{"formula": "Co-Al-Pb compound Co2AlPb2", "sg": "P-3m1, no. 164", "case": "ε_biax = -1% in the (0001) plane", "xc": "MACE-MPA-0 (machine-learned potential)", "remark": "doubtful: it relaxed to a cell whose proportions differ from the given one's by over 8%", "mean atomic volume [Å^3/atom]": 20.6}